formula, system, functional, remark, d_avg of the bonds involved in the stretching mode [Å]
"hydroxylated MgO(111), with 13.1 bridging OH per nm²", "band of the C-H stretch of CH3 bonded to N (the highest in wavenumber of 3 such; 3 modes per cell) at the reacting site after the step O-H* + Hf(NMe2)4 → O-Hf(NMe2)3* + HNMe2, 0.9 nm² cell", DFT-PBEsol, the product may have lower forms, 1.105